Pb₅S₃Te₂ (space group R3̄m), +0.8% biaxial strain parallel to (0001) by PBE → elastic strain energy 0.841 meV per atom, ⟨σ∥⟩ (tension positive) 0.561 GPa
Rb₂Cu₂SeTe (space group P4mm) by PET-OMAD-S (machine-learned potential) → ΔEf -0.51 eV/atom